* HfGe2N4 (R3m): HSE06@PBE calculated minimum vertical band gap 2.147 eV